First-principles data

1. Mg₁₁Al₆Ti₆O₃₂ (R-3m): HSE06 formation energy -3.03 eV atom⁻¹
2. Fe2Mo3O12 (Pbcn): r2SCAN formation energy -1.96 eV atom⁻¹ [experiment: Fe2Mo3O12 (P21/c): formation enthalpy = -2937 kJ/mol, or -1.791 eV/atom]
3. Fe₃Sn₇ (Im-3m): r2SCAN formation energy 0.23 eV atom⁻¹
4. LiIn₅Se₄S₄ (P-42m): r²SCAN+rVV10 formation energy -0.80 eV atom⁻¹
5. Ca3Si4B12 (Cmmm): r2SCAN formation energy -0.36 eV atom⁻¹
6. HfP₂S₇ (P6₂22): HSE06 formation energy -0.70 eV atom⁻¹
7. ε1-Cu₃Ge (Pmmn): OFR2 formation energy 0.01 eV atom⁻¹
8. Tl₂ThTe₃ (C2/m): r2SCAN formation energy -0.97 eV atom⁻¹
9. CsZn₄As₃ (P4/mmm): r²SCAN+rVV10 formation energy -0.40 eV atom⁻¹
10. HfSn₄O₁₀ (Pmma): r2SCAN formation energy -2.25 eV atom⁻¹
11. RbPb₂I₂Br₃ (I-42m): vdW-DF3-opt2 formation energy -1.04 eV atom⁻¹
12. AgCu₉Be₅Si₅Te₂₀ (I-4): r²SCAN+rVV10 formation energy -0.19 eV atom⁻¹
13. LaPaO4 (I41/amd): HSE06 formation energy -3.82 eV atom⁻¹
14. Sc₇N₉ (P4/mmm): r2SCAN formation energy -1.83 eV atom⁻¹
15. Sr₁₂PbBi₅PtSc₅O₃₆ (P1): r²SCANh formation energy -2.52 eV atom⁻¹
16. CsLi₂NdAs₂ (P-3m1): vdW-DF-cx formation energy -0.91 eV atom⁻¹
17. Cu4CoI5 (P1): r2SCAN formation energy -0.11 eV atom⁻¹
18. Ca₂Ir (Fd-3m): r²SCAN+rVV10 formation energy 0.00 eV atom⁻¹
19. SnSe (Cmmm): r²SCAN+rVV10 formation energy -0.39 eV atom⁻¹ [experiment: SnSe (Pnma): formation enthalpy = -94.1 kJ/mol (298 K)]
20. CuGeO₃ (C2/m): r²SCAN+U+rVV10 formation energy -1.44 eV atom⁻¹
21. PrPd₃Be₂ (P6/mmm): r2SCAN formation energy -0.68 eV atom⁻¹
22. Zr₂IrAu₂In (Amm2): LDA formation energy -0.56 eV atom⁻¹
23. W₄(N₂)(N₃H)(N₃)₂₂ (P1): HSE06+D3 formation energy 0.65 eV atom⁻¹
24. Na₂MoO₄ (Pnma): r²SCAN+rVV10 formation energy -2.22 eV atom⁻¹ [experiment: Na2MoO4 (Fd-3m): formation enthalpy = -1468.1 kJ/mol, or -2.1737 eV/atom (298 K)]